First-principles data

formula  space group  case  method  result
Hf2TiMo3N6  P1  -  DFT (r2SCAN)  electronic density of states near the Fermi level (within about 0.4 eV) 0.294 states/eV per atom
Hf6CrSn2  P-62m  -  rSCAN  electronic density of states near the Fermi level (within about 0.4 eV) 0.809 states/eV per atom
La2Zn5Al3  C222  Ga(Al) (5-fold site), 1 in 9  hybrid DFT (HSE06)  electronic density of states near the Fermi level (within about 0.4 eV) 0.346 states/eV per atom
Sc4BiAs2  P21/m  neutral Sc vacancy (8-fold site), 28-atom cell  v2-sregTM  electronic density of states near the Fermi level (within about 0.4 eV) 0.652 states/eV per atom
Ti10Ga3As3  P-62m  -  r²SCAN+rVV10  electronic density of states near the Fermi level (within about 0.4 eV) 0.680 states/eV per atom
Ti3AuH3  Pm-3n  Ga substituting for Au, 1 in 4  PBEsol+SOC  electronic density of states near the Fermi level (within about 0.4 eV) 0.574 states/eV per atom
1T-PdSe2  P-3m1  Ni(Pd), 1 in 9  SCAN+rVV10  electronic density of states near the Fermi level (within about 0.4 eV) 0.364 states/eV per atom
fluorite-type PtIn2  -  Hg(In), 1 in 16  DFT-PBEsol  electronic density of states near the Fermi level (within about 0.4 eV) 0.404 states/eV per atom
Lu5Si3  P63/mcm  As substituting for Si, 8.33% As  DFT (r2SCAN)  electronic density of states near the Fermi level (within about 0.4 eV) 0.475 states/eV per atom
Ba2IrO4  I4/mmm  Ca(Ba), 1 in 10  DFT-PBEsol  electronic density of states near the Fermi level (within about 0.4 eV) 0.473 states/eV per atom
MoRu6Co3  P3m1  Ir(Co) (next to 9 Co and 3 Mo), 16.7% Ir  DFT (LDA)  electronic density of states near the Fermi level (within about 0.4 eV) 1.039 states/eV per atom; spin polarisation near the Fermi level -5.45 %; total spin magnetic moment of the cell 5.56 μB; maximum spin magnetic moment on a single atom 1.266 μB
CaTi2O4  Cmcm  Ga(Ti), 1 in 12  r²SCAN+SOC  electronic density of states near the Fermi level (within about 0.4 eV) 0.392 states/eV per atom